Simulation summary

Pd-Cu-Zn compound Pd$_{4}$CuZn$_{8}$ (Pmm2, no. 25); r2SCAN meta-GGA; nearest neighbours (Cu–Zn) 2.34 Å; nearest neighbours (Zn–Zn) 2.55 Å; nearest neighbours (Pd–Zn) 2.56 Å
cesium rubidium manganese fluoride CsRbMnF$_{6}$ (F$\bar{4}$3m, no. 216); r2SCAN+SOC; orbital moments (spins along a, Mn) -0.017 μB
francium mercury chloride Fr$_{3}$Hg$_{2}$Cl$_{7}$ (I4/mmm, no. 139); r2SCAN+rVV10; mean electron mass 0.45 m_e
Sr-Au-In-Al compound Sr$_{2}$Au$_{6}$InAl (C2/m, no. 12); r2SCAN meta-GGA; mean Bader charge (Sr) 1.50 e; mean Bader charge (Au) -0.89 e; mean Bader charge (In) 0.46 e; mean Bader charge (Al) 1.88 e